Computed values

compound	space group	functional	magnetisation [T]	spin polarisation at Fermi level [%]
monoclinic Cr2MoF8	C2/m, #12	r²SCAN+U	0.34	100
orthorhombic UW3O11	Pmma, #51	r²SCAN+U	0.097	58